Calculated properties

| formula | space group | system | functional | remark | result |
|---|---|---|---|---|---|
| monoclinic CuGaTeS | Cc | under biaxial strain of -2% in the (001) plane | GLLB-SC | - | calculated band gap 1.57 eV |
| tetragonal HfPd2In | P4/mmm | - | r²SCAN | - | volume 18.1 Å³/atom |
| orthorhombic SbNO2F6 | Cmmm | under 4 GPa pressure | DD-r²SCANH | - | calculated smallest direct gap 9.781 eV; median energy of the optical transitions 18.43 eV |
| orthorhombic Mo3PtB4 | Pmmm | +0.5% uniaxial deformation along [100] | r²SCAN | - | density of states within about 0.2 eV of the Fermi level 0.458 states/eV per atom; energy relative to the unstrained cell 0.197 meV/atom; uniaxial stress, positive in tension 1.447 GPa |
| CdAl2O4 | Imma | +4.5% biaxial strain in the (001) plane, other dimensions held | HSE06 | - | calculated band gap 3.24 eV |
| In3Ga4P3Sb4 | R3m | - | r²SCAN | - | volume 27.6 Å³/atom |
| Te2PtS6 | C2/m | +1.5% uniaxial strain along [010] | HSE06+D3 | - | calculated smallest direct gap 1.499 eV; energy relative to the unstrained cell 1.829 meV/atom; uniaxial stress, positive in tension 1.689 GPa |
| orthorhombic Hf2TiCrN4 | Imma | Imma atomic arrangement with 62% mixed pairs | SOGGA11 | - | net magnetic moment 0.12 μB/atom |
| monoclinic CdAlInS2Te2 | C2 | same cell size and shape as CdAlGaS2Te2 | PBEsol | - | calculated smallest direct gap 1.148 eV |
| hexagonal PuSi2 | P6/mmm | - | HISS | not the ground state | density of states within about 0.2 eV of the Fermi level 0.558 states/eV per atom; spin polarisation near the Fermi level 3.75 %; largest spin moment on one atom 4.737 μB |
| LiYbTe2 | Fd-3m | - | PBEsol | - | hole mass (harmonic mean over directions) 0.326 m_e; shear modulus (Hill average) 24.45 GPa; Young's modulus (Hill average) 60.39 GPa; energy relative to the R-3m order 0.019 meV/atom; Poisson's ratio (Hill average) 0.235; longitudinal speed of sound in a polycrystal 3.228 km/s |
| rhombohedral Pb3SnHgS5 | R3m | - | r²SCAN | - | volume 25.0 Å³/atom |
| orthorhombic Ir6GaAl5 | Cmmm | same cell size and shape as Co6GaAl5 | r²SCAN | - | density of states within about 0.4 eV of the Fermi level 0.206 states/eV per atom |
| monoclinic La6BiSbSe6 | Cm | - | MACE-MPA-0 (machine-learned potential) | - | shear modulus (Hill average) 17.30 GPa; Young's modulus (Hill average) 44.42 GPa; Poisson's ratio (Hill average) 0.284; longitudinal speed of sound in a polycrystal 3.287 km/s; transverse speed of sound in a polycrystal 1.805 km/s; elastic Debye temperature 180.4 K |
| orthorhombic Sc4SbS2 | Cmcm | under biaxial strain of -1.5% in the (001) plane | HISS | - | density of states within about 0.4 eV of the Fermi level 0.372 states/eV per atom; energy relative to the unstrained cell 4.485 meV/atom; mean in-plane stress, positive in tension -2.460 GPa |
| trigonal Co3CuIn2 | P3m1 | - | HSE06 | - | density of states within about 0.2 eV of the Fermi level 0.240 states/eV per atom; spin polarisation near the Fermi level 3.82 %; largest spin moment on one atom 2.307 μB |